Calculated properties

According to binary-encounter-Bethe (BEB) theory on Hartree-Fock orbitals with an ωB97M-V threshold, gaseous IrBr(CO)3 (name: bromotricarbonyliridium) (remark: not checked against measurements; Hartree-Fock's electronic state may differ from DFT's) has a total electron ionization cross section at 70 eV of 16.4 Å², a total electron ionization cross section at 100 eV of 16.4 Å², a total electron ionization cross section at 200 eV of 13.5 Å², a total electron ionization cross section at 500 eV of 8.21 Å² and a total electron ionization cross section at 1000 eV of 5.05 Å².

At the binary-encounter-Bethe (BEB) theory on Hartree-Fock orbitals with an ωB97M-V threshold level, gaseous GaMe2(NH2) (name: amidodimethylgallium) (remark: not checked against measurements) shows a total electron ionization cross section at 70 eV of 11.5 Å², a total electron ionization cross section at 100 eV of 11.3 Å², a total electron ionization cross section at 200 eV of 9.14 Å², a total electron ionization cross section at 500 eV of 5.56 Å² and a total electron ionization cross section at 1000 eV of 3.46 Å².

According to binary-encounter-Bethe (BEB) theory on Hartree-Fock orbitals with an ωB97M-V threshold, gaseous SiEt(OMe)3 (name: ethyltrimethoxysilane) (remark: not checked against measurements) has a total electron ionization cross section at 70 eV of 20.1 Å², a total electron ionization cross section at 100 eV of 20.1 Å², a total electron ionization cross section at 200 eV of 16.5 Å², a total electron ionization cross section at 500 eV of 9.91 Å² and a total electron ionization cross section at 1000 eV of 6.06 Å².

At the binary-encounter-Bethe (BEB) theory on Hartree-Fock orbitals with an ωB97M-V threshold level, gaseous SnEt4 (name: tetraethyltin) (remark: not checked against measurements) shows a total electron ionization cross section at 70 eV of 27.1 Å², a total electron ionization cross section at 100 eV of 26.0 Å², a total electron ionization cross section at 200 eV of 20.2 Å², a total electron ionization cross section at 500 eV of 11.6 Å² and a total electron ionization cross section at 1000 eV of 6.97 Å².

According to binary-encounter-Bethe (BEB) theory on Hartree-Fock orbitals with an ωB97M-V threshold, gaseous LaCl2(NEtMe) (name: dichloro(ethylmethylamido)lanthanum) (remark: not checked against measurements; Hartree-Fock's electronic state may differ from DFT's) has a total electron ionization cross section at 70 eV of 21.6 Å², a total electron ionization cross section at 100 eV of 20.8 Å², a total electron ionization cross section at 200 eV of 16.3 Å², a total electron ionization cross section at 500 eV of 9.46 Å² and a total electron ionization cross section at 1000 eV of 5.70 Å².

According to binary-encounter-Bethe (BEB) theory on Hartree-Fock orbitals with an ωB97M-V threshold, gaseous Zr(NHMe)4 (name: tetrakis(methylamido)zirconium) (remark: not checked against measurements; Hartree-Fock's electronic state may differ from DFT's) has a total electron ionization cross section at 70 eV of 25.8 Å², a total electron ionization cross section at 100 eV of 25.2 Å², a total electron ionization cross section at 200 eV of 20.1 Å², a total electron ionization cross section at 500 eV of 11.9 Å² and a total electron ionization cross section at 1000 eV of 7.20 Å².

At the binary-encounter-Bethe (BEB) theory on Hartree-Fock orbitals with an ωB97M-V threshold level, gaseous CoMe2 (name: dimethylcobalt) (remark: not checked against measurements; its ionization threshold is unsure; Hartree-Fock's electronic state may differ from DFT's) shows a total electron ionization cross section at 70 eV of 9.40 Å², a total electron ionization cross section at 100 eV of 9.22 Å², a total electron ionization cross section at 200 eV of 7.55 Å², a total electron ionization cross section at 500 eV of 4.65 Å² and a total electron ionization cross section at 1000 eV of 2.90 Å².

According to binary-encounter-Bethe (BEB) theory on Hartree-Fock orbitals with an ωB97M-V threshold, gaseous SnEt2Cl2 (name: dichlorodiethyltin) (remark: not checked against measurements) has a total electron ionization cross section at 70 eV of 20.5 Å², a total electron ionization cross section at 100 eV of 19.7 Å², a total electron ionization cross section at 200 eV of 15.3 Å², a total electron ionization cross section at 500 eV of 8.78 Å² and a total electron ionization cross section at 1000 eV of 5.27 Å².